DFT results

r2SCAN+rVV10 run on ZnSn2 [Fm-3m, cubic] finished: formation energy per atom = 0.13 eV per atom